- Cu3Na5O16P4 [P-1]: r2SCAN mean Bader basin volume (Na) 8.5 Å³, mean Bader basin volume (Cu) 9.9 Å³, mean Bader basin volume (P) 2.8 Å³, mean Bader basin volume (O) 15.4 Å³